Relaxed structures from a DFT study of Ti on Si's site at the Si core of the 30° Shockley partial in SiC (F-43m)

They can include metastable forms and reference structures, such as a clean host or a free molecule. Learned potentials proposed many of the starting structures, and made any amorphous part.

The defect in the dipole's cell (C288Si287Ti, charge +2), relaxed in r2SCAN:
576
Lattice="16.4965 -15.1155 0.7512 15.6266 15.1155 -0.6638 0 0 12.3218" pbc="T T T"
C 9.606 7.23 -0.272
Si 20.334 5.353 -0.154
C 20.32 7.226 -0.167
Si 11.399 7.857 -0.197
Si 22.09 7.861 -0.225
C 11.415 9.765 -0.187
Si 13.27 2.826 -0.086
Si 18.608 2.833 -0.063
C 13.222 4.712 -0.14
C 18.571 4.714 -0.115
Si 15.001 5.339 -0.118
C 14.985 7.226 -0.134
Si 16.764 7.852 -0.128
C 16.769 9.738 -0.109
Si 13.218 10.371 -0.119
Si 18.547 10.363 -0.125
C 18.568 12.248 -0.076
C 13.261 12.266 -0.056
Si 11.668 0.3 0.045
Si 16.932 0.312 0.044
C 16.852 2.197 -0.044
Si 15.068 12.901 -0.031
C 9.975 -0.363 0.118
C 15.175 -0.319 0.058
C 13.5 -2.835 0.17
Si 9.988 -2.252 0.231
Si 20.617 -2.199 0.198
C 22.514 -5.338 0.324
C 24.305 -2.768 0.344
Si 8.252 -4.814 0.367
Si 24.306 -4.699 0.394
C 8.273 -2.996 0.361
C 6.463 -5.394 0.453
Si 4.707 -2.234 0.545
Si 26.123 -2.181 0.643
C 4.737 -0.338 0.655
Si 3.052 0.32 0.738
C 31.689 -0.317 0.834
Si 29.944 0.332 0.885
C 3.239 2.211 0.91
C 26.216 -0.3 0.995
Si 5.062 2.819 0.974
C 5.099 4.713 1.059
Si 26.521 2.918 1.155
C 26.541 4.78 1.179
Si 6.904 5.315 1.192
Si 8.706 7.866 1.243
C 7.369 -0.503 1.259
C 8.786 2.144 1.319
C 24.746 2.356 1.279
C 10.524 4.702 1.33
Si 22.988 5.397 1.302
C 22.983 7.257 1.3
Si 10.565 2.808 1.387
Si 21.256 2.855 1.429
C 15.902 4.712 1.432
C 21.233 4.731 1.379
Si 12.311 5.335 1.381
Si 17.673 5.342 1.425
C 12.301 7.231 1.358
C 17.656 7.224 1.41
Si 14.09 7.852 1.401
Si 19.43 7.853 1.383
C 14.102 9.745 1.421
C 19.429 9.731 1.399
Si 15.892 10.37 1.44
C 23.066 -0.311 1.534
C 14.18 2.196 1.479
C 19.511 2.205 1.485
Si 15.948 2.827 1.484
C 15.931 12.261 1.497
Si 17.722 12.895 1.49
C 12.526 -0.324 1.625
C 17.839 -0.319 1.602
Si 9.001 0.268 1.573
Si 14.279 0.311 1.591
Si 19.584 0.321 1.581
Si 24.684 0.542 1.63
C 14.41 -12.894 1.688
Si 16.198 -12.264 1.667
C 16.235 -10.377 1.73
Si 18.023 -9.753 1.743
Si 16.217 -4.718 1.743
C 16.17 -2.834 1.695
Si 12.609 -2.208 1.71
Si 17.935 -2.205 1.695
Si 12.695 -9.726 1.781
C 12.69 -7.851 1.799
C 18.032 -7.863 1.767
Si 14.466 -7.226 1.767
Si 19.819 -7.241 1.804
C 14.445 -5.345 1.756
C 19.808 -5.348 1.787
Si 10.887 -4.731 1.818
Si 21.591 -4.72 1.837
C 10.855 -2.852 1.783
C 21.55 -2.826 1.777
Si 7.359 -2.303 1.841
Si 23.321 -2.168 1.804
C 23.414 -7.888 1.922
Si 9.135 -7.241 1.9
C 9.124 -5.378 1.91
C 25.216 -5.331 1.965
Si 5.575 -4.764 2.009
C 5.589 -2.894 2.036
Si 27.022 -4.729 2.099
Si 5.799 0.273 2.112
C 27.061 -2.83 2.162
Si 28.883 -2.215 2.242
C 2.194 -0.326 2.271
Si 0.454 0.319 2.317
C 29.025 -0.315 2.389
Si 27.302 0.347 2.48
C 5.99 2.152 2.504
C 27.381 2.237 2.647
Si 25.66 5.402 2.74
Si 7.818 2.742 2.782
Si 23.883 2.963 2.849
C 7.813 4.662 2.768
C 23.876 4.807 2.829
Si 9.606 5.316 2.843
C 9.606 7.227 2.808
C 13.218 4.709 2.94
Si 20.337 5.356 2.926
C 14.985 7.226 2.946
C 20.323 7.232 2.914
Si 11.401 7.851 2.886
Si 22.092 7.871 2.858
C 11.418 9.751 2.898
C 11.483 2.184 2.97
C 16.856 2.199 3.038
C 22.163 2.229 2.968
Si 13.264 2.82 2.996
Si 18.612 2.835 3.018
C 18.573 4.717 2.967
Si 14.999 5.337 2.963
Si 16.766 7.853 2.953
C 16.775 9.742 2.972
Si 13.216 10.37 2.962
Si 18.557 10.368 2.956
C 13.258 12.266 3.025
C 18.599 12.259 3.003
C 15.193 -0.319 3.14
C 20.486 -0.31 3.149
Si 11.585 0.303 3.138
Si 16.943 0.314 3.127
Si 22.212 0.34 3.083
Si 15.062 12.898 3.051
C 17.065 -12.901 3.196
Si 13.539 -12.253 3.248
Si 18.863 -12.273 3.21
Si 15.27 -2.204 3.224
C 9.791 -0.343 3.218
C 13.569 -10.37 3.302
C 18.908 -10.383 3.283
Si 20.704 -9.765 3.34
Si 15.353 -9.743 3.279
C 15.355 -7.858 3.303
Si 17.137 -7.233 3.304
C 11.786 -5.354 3.343
C 17.119 -5.345 3.292
Si 13.552 -4.719 3.297
Si 18.898 -4.722 3.31
C 13.511 -2.838 3.25
C 18.852 -2.832 3.259
Si 9.944 -2.218 3.316
Si 20.622 -2.2 3.278
C 10.031 -7.858 3.415
C 20.721 -7.866 3.358
Si 11.803 -7.227 3.352
Si 22.515 -7.245 3.434
C 22.52 -5.331 3.402
C 24.327 -2.746 3.415
C 6.455 -5.374 3.536
Si 8.217 -4.732 3.455
Si 24.313 -4.686 3.469
C 8.179 -2.818 3.453
Si 4.768 -2.244 3.622
Si 26.177 -2.187 3.701
C 4.948 -0.351 3.713
Si 3.151 0.303 3.802
C 31.661 -0.321 3.914
C 26.421 -0.309 4.006
Si 29.925 0.324 3.962
Si 24.773 0.539 3.993
C 3.263 2.198 3.985
Si 5.076 2.808 4.047
C 5.105 4.707 4.132
Si 26.546 2.921 4.221
C 26.553 4.78 4.254
Si 6.906 5.314 4.268
Si 8.706 7.865 4.321
C 8.751 2.125 4.418
C 24.788 2.352 4.364
C 10.517 4.692 4.413
Si 22.99 5.398 4.385
C 12.3 7.223 4.44
C 22.983 7.257 4.384
Si 10.551 2.794 4.475
Si 21.26 2.858 4.503
C 15.902 4.712 4.512
C 21.234 4.733 4.461
Si 12.308 5.328 4.463
Si 17.673 5.342 4.504
C 17.655 7.224 4.49
Si 14.089 7.85 4.482
Si 19.428 7.852 4.464
C 14.102 9.743 4.501
C 19.426 9.729 4.483
Si 15.892 10.369 4.52
C 14.182 2.197 4.557
C 19.515 2.206 4.567
Si 15.948 2.828 4.562
C 15.932 12.261 4.574
Si 17.724 12.896 4.563
Si 16.191 -12.265 4.746
C 12.533 -0.326 4.673
C 17.847 -0.317 4.691
C 23.207 -0.271 4.653
Si 14.282 0.311 4.654
Si 19.593 0.324 4.668
C 14.401 -12.898 4.764
C 16.232 -10.377 4.81
Si 18.02 -9.749 4.823
C 18.032 -7.859 4.847
Si 14.468 -7.225 4.848
C 14.446 -5.343 4.839
Si 16.219 -4.717 4.825
C 10.856 -2.856 4.838
C 16.173 -2.832 4.779
Si 12.609 -2.21 4.778
Si 17.939 -2.203 4.778
Si 8.93 0.261 4.825
Si 12.7 -9.723 4.86
C 12.693 -7.849 4.881
Si 19.821 -7.237 4.884
C 19.814 -5.341 4.867
Si 10.888 -4.733 4.885
Si 21.601 -4.712 4.914
C 21.574 -2.81 4.854
Si 23.359 -2.155 4.884
C 23.415 -7.888 5
Si 9.135 -7.242 4.962
C 9.125 -5.38 4.957
C 25.216 -5.332 5.043
Si 5.572 -4.768 5.103
C 5.577 -2.903 5.149
Si 7.337 -2.297 5.103
Si 27.023 -4.738 5.179
C 27.063 -2.84 5.244
Si 28.884 -2.215 5.327
C 2.202 -0.323 5.316
Si 0.454 0.317 5.372
Si 5.723 0.29 5.366
C 29.026 -0.317 5.488
Si 27.302 0.349 5.524
C 5.957 2.176 5.603
C 7.342 -0.491 5.683
C 27.394 2.234 5.72
C 7.807 4.67 5.85
Si 25.662 5.4 5.813
Si 7.798 2.756 5.873
Si 23.893 2.923 5.901
C 23.888 4.777 5.909
Si 9.604 5.317 5.924
C 9.606 7.227 5.888
Si 22.09 7.861 5.94
C 11.499 2.186 6.049
C 22.168 2.236 6.046
C 13.221 4.713 6.021
C 18.571 4.715 6.047
Si 15 5.339 6.043
Si 20.334 5.354 6.005
C 14.984 7.226 6.027
C 20.32 7.227 5.995
Si 11.402 7.848 5.967
Si 16.764 7.852 6.033
C 11.419 9.746 5.979
Si 13.217 10.367 6.043
Si 18.547 10.363 6.036
Si 22.26 0.368 6.14
C 16.853 2.198 6.118
Si 13.27 2.826 6.075
Si 18.61 2.835 6.096
C 16.769 9.738 6.053
C 18.568 12.247 6.085
C 13.261 12.263 6.108
Si 15.068 12.897 6.132
C 15.177 -0.318 6.221
C 20.531 -0.306 6.228
Si 11.667 0.301 6.207
Si 16.935 0.314 6.208
C 17.065 -12.903 6.269
Si 13.547 -12.254 6.326
Si 18.866 -12.275 6.284
C 13.501 -2.834 6.331
C 18.863 -2.828 6.338
Si 15.264 -2.203 6.304
C 9.975 -0.363 6.279
C 13.572 -10.371 6.382
C 18.908 -10.384 6.358
Si 20.705 -9.77 6.416
Si 15.354 -9.742 6.36
C 15.357 -7.857 6.383
C 20.721 -7.87 6.437
Si 11.8 -7.224 6.431
Si 17.138 -7.232 6.384
C 11.777 -5.348 6.425
C 17.123 -5.344 6.372
Si 13.547 -4.717 6.377
Si 18.902 -4.719 6.39
Si 9.988 -2.251 6.392
Si 20.636 -2.198 6.355
C 10.024 -7.85 6.494
Si 22.514 -7.25 6.514
C 22.517 -5.335 6.483
Si 8.252 -4.814 6.53
Si 24.31 -4.699 6.549
C 8.273 -2.995 6.523
C 24.32 -2.762 6.499
C 6.463 -5.394 6.617
Si 4.707 -2.234 6.707
Si 26.155 -2.211 6.76
C 4.737 -0.339 6.816
Si 3.053 0.319 6.898
C 26.334 -0.302 6.991
C 31.681 -0.321 6.995
Si 29.935 0.322 7.036
C 3.239 2.21 7.071
Si 5.061 2.818 7.134
C 5.098 4.711 7.22
Si 26.556 2.91 7.284
C 26.549 4.766 7.329
C 7.369 -0.503 7.42
Si 24.782 0.501 7.416
C 24.784 2.3 7.441
Si 6.904 5.312 7.352
Si 8.704 7.86 7.402
C 8.785 2.144 7.48
Si 10.565 2.808 7.548
C 10.524 4.702 7.491
C 21.234 4.732 7.54
Si 12.311 5.334 7.544
Si 22.991 5.388 7.46
C 12.301 7.229 7.524
C 22.985 7.249 7.465
Si 19.428 7.854 7.544
C 14.179 2.196 7.64
C 19.515 2.205 7.644
Si 15.946 2.828 7.643
Si 21.256 2.859 7.581
C 15.901 4.712 7.593
Si 17.672 5.343 7.585
C 17.655 7.225 7.571
Si 14.09 7.851 7.563
C 14.102 9.743 7.584
C 19.428 9.732 7.56
Si 15.892 10.369 7.602
Si 9.001 0.268 7.734
Si 19.6 0.324 7.74
C 15.932 12.26 7.659
Si 17.723 12.894 7.651
C 14.405 -12.9 7.846
Si 16.195 -12.267 7.826
C 12.525 -0.324 7.785
C 17.853 -0.317 7.762
C 23.2 -0.289 7.768
Si 14.277 0.311 7.751
C 16.232 -10.379 7.89
Si 18.022 -9.753 7.903
Si 12.7 -9.728 7.937
C 18.032 -7.862 7.928
Si 14.468 -7.226 7.927
C 14.446 -5.345 7.916
C 19.811 -5.345 7.947
Si 16.219 -4.717 7.903
C 10.854 -2.853 7.944
C 16.175 -2.832 7.856
C 21.567 -2.817 7.936
Si 12.608 -2.208 7.871
Si 17.942 -2.204 7.855
C 12.691 -7.854 7.958
Si 19.82 -7.241 7.964
Si 10.887 -4.732 7.979
Si 21.596 -4.721 7.996
Si 7.359 -2.303 8.002
Si 23.35 -2.194 7.976
C 23.412 -7.891 8.082
Si 9.136 -7.244 8.061
C 9.124 -5.381 8.072
C 25.211 -5.339 8.125
Si 5.574 -4.763 8.171
C 5.589 -2.893 8.197
Si 27.018 -4.742 8.254
C 27.048 -2.84 8.309
Si 5.799 0.273 8.273
Si 28.874 -2.224 8.402
C 2.194 -0.326 8.43
Si 0.455 0.319 8.471
C 28.997 -0.321 8.553
Si 27.282 0.357 8.579
C 5.99 2.152 8.665
C 27.384 2.232 8.803
Si 7.817 2.742 8.943
C 7.813 4.662 8.929
Si 25.666 5.387 8.894
Si 23.869 2.925 8.997
C 23.888 4.769 8.984
Si 9.606 5.316 9.004
C 9.606 7.228 8.97
Si 11.399 7.854 9.049
Si 22.091 7.87 9.018
C 11.482 2.184 9.132
C 22.154 2.23 9.126
C 13.218 4.709 9.102
C 18.572 4.717 9.126
Si 14.999 5.337 9.124
Si 20.334 5.356 9.085
C 14.985 7.226 9.108
C 20.322 7.232 9.074
Si 16.766 7.853 9.114
C 16.775 9.742 9.133
C 11.413 9.761 9.062
Si 13.215 10.369 9.123
Si 18.557 10.368 9.117
Si 22.22 0.362 9.249
C 16.854 2.198 9.196
Si 13.263 2.82 9.157
Si 18.609 2.836 9.175
C 13.254 12.265 9.184
C 18.599 12.259 9.164
Si 15.061 12.898 9.21
C 15.192 -0.32 9.296
C 20.508 -0.313 9.306
Si 11.584 0.302 9.299
Si 16.941 0.313 9.283
C 17.063 -12.902 9.355
Si 13.548 -12.253 9.406
Si 18.862 -12.274 9.37
C 18.906 -10.384 9.444
Si 15.354 -9.743 9.44
C 13.511 -2.84 9.41
C 18.857 -2.832 9.419
Si 15.27 -2.205 9.383
Si 20.627 -2.204 9.439
C 9.79 -0.344 9.379
C 13.568 -10.372 9.463
Si 20.702 -9.768 9.501
C 15.354 -7.858 9.464
C 20.717 -7.871 9.519
Si 11.803 -7.232 9.511
Si 17.137 -7.233 9.465
C 11.785 -5.358 9.504
C 17.12 -5.345 9.453
Si 13.551 -4.721 9.457
Si 18.899 -4.723 9.471
Si 9.943 -2.219 9.477
C 10.032 -7.871 9.573
Si 22.509 -7.254 9.595
C 22.508 -5.345 9.565
Si 8.216 -4.734 9.615
Si 24.297 -4.716 9.632
C 8.179 -2.819 9.614
C 24.29 -2.796 9.582
C 6.455 -5.375 9.696
Si 4.768 -2.243 9.783
Si 26.103 -2.23 9.809
C 4.949 -0.35 9.873
C 26.147 -0.34 9.905
Si 3.151 0.304 9.962
C 31.663 -0.32 10.065
Si 29.928 0.332 10.114
C 3.263 2.198 10.145
Si 5.076 2.808 10.208
C 5.104 4.707 10.293
Si 26.549 2.908 10.382
C 26.547 4.767 10.415
Si 6.907 5.313 10.43
Si 24.708 0.513 10.491
C 24.768 2.313 10.527
Si 22.988 5.389 10.542
C 22.984 7.25 10.537
Si 8.707 7.865 10.484
C 8.752 2.126 10.579
Si 10.551 2.795 10.636
C 10.517 4.693 10.574
C 21.231 4.731 10.618
Si 12.308 5.33 10.624
C 12.299 7.227 10.602
Si 14.09 7.85 10.643
Si 19.428 7.852 10.625
C 19.426 9.729 10.644
C 14.182 2.196 10.717
C 19.507 2.204 10.722
Si 15.948 2.827 10.722
Si 21.248 2.858 10.671
C 15.902 4.711 10.673
Si 17.673 5.342 10.665
C 17.655 7.223 10.651
C 14.102 9.744 10.662
Si 15.892 10.37 10.681
C 15.931 12.263 10.733
Si 17.724 12.896 10.723
C 12.532 -0.328 10.832
C 17.838 -0.319 10.84
C 23.152 -0.295 10.842
Si 14.281 0.31 10.812
Si 19.581 0.321 10.825
C 14.4 -12.894 10.927
Si 16.193 -12.263 10.907
C 16.17 -2.834 10.938
Si 12.608 -2.212 10.938
Si 17.935 -2.205 10.937
C 16.231 -10.376 10.971
Si 18.02 -9.75 10.984
Si 12.701 -9.728 11.024
C 12.69 -7.854 11.042
C 18.03 -7.861 11.009
Si 14.467 -7.227 11.01
Si 19.818 -7.241 11.046
C 14.444 -5.346 10.999
C 19.808 -5.346 11.029
Si 10.888 -4.736 11.046
Si 16.217 -4.719 10.986
C 10.855 -2.858 10.999
C 21.56 -2.821 11.021
Si 8.93 0.261 10.986
Si 9.135 -7.248 11.121
C 9.125 -5.385 11.116
Si 21.593 -4.722 11.079
Si 23.34 -2.192 11.064
C 23.415 -7.889 11.162
C 25.213 -5.33 11.207
Si 5.572 -4.768 11.262
Si 27.013 -4.714 11.339
C 5.576 -2.902 11.31
Si 7.337 -2.297 11.263
C 27.033 -2.77 11.395
Si 28.888 -2.214 11.485
C 2.202 -0.323 11.475
Si 0.455 0.32 11.532
Si 5.723 0.29 11.527
C 29.081 -0.333 11.641
Ti 27.208 0.309 11.681
C 7.342 -0.491 11.843
C 5.958 2.177 11.764
C 27.395 2.293 11.914
Si 7.799 2.757 12.034
C 7.808 4.671 12.011
Si 25.656 5.397 11.982
Si 23.864 2.928 12.098
C 23.878 4.781 12.061
Si 9.604 5.319 12.086
C 11.5 2.186 12.21
C 22.145 2.226 12.203
Si 22.202 0.348 12.335
C 17.065 -12.902 12.43
Si 18.866 -12.275 12.445
C 20.479 -0.31 12.374
Si 13.553 -12.243 12.498
C 13.577 -10.363 12.546
C 18.908 -10.384 12.519
Si 15.357 -9.738 12.523
C 15.357 -7.856 12.545
Si 17.137 -7.232 12.546
C 17.119 -5.346 12.534
Si 13.546 -4.718 12.538
C 18.85 -2.834 12.499
Si 15.262 -2.204 12.464
Si 20.706 -9.77 12.577
C 20.72 -7.871 12.598
Si 11.798 -7.226 12.594
C 11.775 -5.35 12.585
Si 18.897 -4.723 12.552
C 10.022 -7.852 12.653
Si 22.513 -7.251 12.676
